LiNbFeSn [No. 216]; SevenNet-l3i5+D3(BJ) (machine-learned potential); formation energy -0.25 eV per atom
Ni4CoAu2In3 [Pm]; DFT (r2SCAN); formation energy 0.02 eV per atom
ZrVN2 [No. 156]; PET-OMAD-S (machine-learned potential); formation energy -1.51 eV per atom
Al2In4N4SbP [No. 8]; hybrid DFT (HSE06); formation energy -0.17 eV per atom